Task: estimate the r2SCAN+rVV10 result for the (30-1) surface of Mg2Cd2Te3Se in C2.
Answer: specific surface energy 0.5 J/m2

Q: What does r2SCAN meta-GGA give for the monoclinic Dy<sub>2</sub>O<sub>3</sub>(40-1) surface in C2/m?
A: The specific surface energy is 1.2 J/m2.

Q: What does r2SCAN meta-GGA give for the Ir<sub>2</sub>Tl<sub>2</sub>O<sub>7</sub> pyrochlore(111) surface?
A: The specific surface energy is 1.2 J/m2.

Q: What does r2SCAN+rVV10 give for the Cd<sub>3</sub>Na<sub>13</sub>(031) surface in Amm2?
A: The specific surface energy is 0.3 J/m2.

Q: What does r2SCAN meta-GGA give for the (01-1) surface of K3Se5 in P1?
A: The specific surface energy is 0.2 J/m2.

Task: estimate the r2SCAN meta-GGA result for the Sn<sub>2</sub>Co(321) surface in I4/mcm.
Answer: specific surface energy 0.8 J/m2

Task: estimate the r2SCAN meta-GGA result for the Zn<sub>4</sub>OSe<sub>3</sub>(331) surface in P-43m (remark: may be polar).
Answer: specific surface energy 0.5 J/m2

Q: What does r2SCAN+rVV10 give for the Sc<sub>2</sub>CuSe<sub>4</sub>(210) surface in Fd-3m?
A: The specific surface energy is 0.7 J/m2.

Q: What does r2SCAN meta-GGA give for the Ti<sub>3</sub>Na<sub>2</sub>O<sub>7</sub>(001) surface in P2<sub>1</sub>/m?
A: The specific surface energy is 0.6 J/m2.

Q: What does r2SCAN meta-GGA give for the NbNa<sub>2</sub>RbO<sub>4</sub>(101) surface in I-42m?
A: The specific surface energy is 0.5 J/m2.

Q: What does r2SCAN meta-GGA give for the (011) surface of Sc2Si2O7 in P21/c?
A: The specific surface energy is 1.2 J/m2.

Task: estimate the r2SCAN meta-GGA result for the (001) surface of KN5 in Cmcm.
Answer: specific surface energy 0.0 J/m2